Computed values

Crystal & Space group & Method & Formation energy from the elements [eV per atom] \\
\hline
Li$_{2}$Rh & P6$_{3}$/mmc, No. 194 & DFT (r2SCAN) & -0.11 \\